{"formula": "hydroxylated (-111) surface of monoclinic HfO2 with 2.3 terminal and 2.3 bridging OH groups per nm²", "case": "surface Hf atom (bonded to 7 O; 1.8 Å below the adsorbate-free surface's top heavy atom) beside reacted CF3COOH (split into C2F3O2 (on Hf) and H (on O)), adsorbed at a surface density of 0.76 × 10¹⁴ per cm²", "xc": "r²SCAN ΔSCF on r²SCAN+rVV10 geometries", "remark": "its lab check passed, but had no case like this; other products may be lower; less sure for a transition metal in a compound", "ΔBE(Hf 4f7/2) vs. the substrate peak [eV]": 0.18, "initial-state component of the Hf 4f7/2 binding energy shift with respect to the substrate line [eV]": 0.07, "screening component of the substrate-referenced hafnium 4f7/2 binding-energy shift [eV]": 0.11}
{"formula": "dried amorphous SiO2, with strained, exposed Si and 1.4 free OH per nm²", "case": "Hf atom (bonded to 4 F, and to 3 O of the surface) of intact adsorbed HfF4, coverage 0.69 per nm²", "xc": "HSE06 ΔSCF on r²SCAN+rVV10 geometries", "remark": "not checked against measurements; one small patch, and a learned potential made the glass; the surface is metastable, as it has a lower form; partly dissociated, with a bond stretched by over 18%; at best metastable, as a reacted form is lower; less sure for a transition metal in a compound", "Hf 4f7/2 binding energy shift relative to Hf bonded to 4 F in gas-phase HfF4 [eV]": -1.41}
{"formula": "O-precovered Ru(0001) (0.25 ML, hcp sites, 2×2)", "case": "Hf atom (bonded to 4 Cl, and to O of the surface) of intact adsorbed HfCl4, adsorbed at a surface density of 0.99 × 10¹⁴ per cm²", "xc": "PBEsol ΔSCF on r²SCAN+rVV10 geometries", "remark": "not checked against measurements; less sure for a transition metal in a compound", "Hf 4f7/2 chemical shift from hafnium bonded to 4 Cl in the free HfCl4 molecule, vacuum-referenced by adding the adsorbate-free surface's work function [eV]": -2.67}